Calculated properties

* VMnAlC (space group P-3m1, no. 164): DFT-r2SCAN ħω_p 3.39 eV, v_F,rms 3.35 ×10⁵ m/s, figure of merit ρ_0λ 16.1 ×10⁻¹⁶ Ω m², ω_p,min 2.04 eV, largest intraband plasma frequency 3.89 eV, best-axis ρλ 12.6 ×10⁻¹⁶ Ω m²
* ScNi2B2 (space group I4/mmm, no. 139): DFT-r2SCAN imaginary part of the dielectric constant due to interband transitions at 3 eV 9.7, imaginary part of the dielectric constant due to interband transitions at 5 eV 6.9
* Y5Zn2 (space group C2/c, no. 15): DFT-r2SCAN V/N 28.0 Å^3/atom
* CsBi4F13 (space group I-4): r2SCAN + SOC band gap E_g including spin-orbit coupling (r2SCAN) 4.87 eV
* Y2MnCoGe2C (space group Cm, no. 8): DFT-r2SCAN DOS at E_F 0.43 per eV per atom
* Ba2AgF6 (space group Cmce, no. 64): DFT-r2SCAN effective density of states in the valence band at 300 K 9.4e+20 cm^-3, energy offset ΔE to the next same-spin valence band 0.00 eV, magnitude of the VBM offset between spin channels 0.24 eV
* La2CoAl4Ge2 (space group I4/mmm, no. 139): DFT-r2SCAN DOS at E_F 0.27 per eV per atom
* La2Pd3Ga9 (space group C2/c, no. 15): DFT-r2SCAN V/N 18.1 Å^3/atom
* Sr3Mg7Zn2 (space group R-3m, no. 166): DFT-r2SCAN ħω_p 3.94 eV, v_F,rms 5.46 ×10⁵ m/s, figure of merit ρ_0λ 19.0 ×10⁻¹⁶ Ω m², ω_p,min 3.79 eV, largest intraband plasma frequency 4.22 eV, best-axis ρλ 17.7 ×10⁻¹⁶ Ω m²
* KCuCoCl5 (space group C2/c, no. 15): r2SCAN+U+rVV10 closest Co–Cl contact distance 2.26 Å, closest Cu–Cl contact distance 2.27 Å, closest K–Cl contact distance 3.11 Å
* Mg2FeV3O11 (space group P-1): DFT-HSE06 calculated band gap 3.47 eV
* CaMg3GeN4 (space group I41/a, no. 88): DFT-r2SCAN V/N 12.7 Å^3/atom
* Cs4CaSn3Se9 (space group R3, no. 146): r2SCAN+rVV10 V/N 33.8 Å^3/atom
* Sr2Ir3PtGe4 (space group P-4m2, no. 115): DFT-r2SCAN Sr 4d partial density of states at the Fermi level per eV per Sr atom 0.48, Ir 5d partial density of states at the Fermi level per eV per Ir atom 0.63, Pt 5d partial density of states at the Fermi level per eV per Pt atom 0.34, Ge 4s partial density of states at the Fermi level per eV per Ge atom 0.042, Ge 4p partial density of states at the Fermi level per eV per Ge atom 0.47
* C22H24Cd2N10O12S2 (space group P-1, no. 2): r2SCAN+rVV10 shifted to the HSE06 gap direct absorption onset at α = 1 μm⁻¹ 4.78 eV, calculated absorption threshold measured from the band-gap energy 0.26 eV, direct absorption onset at α = 10 μm⁻¹ 5.38 eV, 589 nm absorption coefficient due to k-conserving transitions 0.00 per μm, maximum theoretical PV efficiency for a 0.5-micrometer-thick absorber (direct absorption only) 0.0 %
* Ca2Pd2Au (space group C2/c, no. 15): DFT-r2SCAN Ca-site V_zz 1.35 ×10²¹ V/m², EFG asymmetry parameter η at the Ca site 0.33, magnitude of the Ca quadrupole coupling constant 1.34 MHz, Ca NQR frequency ν_NQR (highest line) 0.283 MHz, Pd-site V_zz 12.8 ×10²¹ V/m², EFG asymmetry parameter η at the Pd site 0.60